DFT results

We ran PBE on Ba₂TiNbO₆ (space group P4/mmm) and found that its enthalpy of formation is -2.98 eV/atom. When ordered MgAl₀.₂₅In₀.₇₅ (space group R3̄m) is calculated with LDA, the enthalpy of formation is -0.07 eV/atom.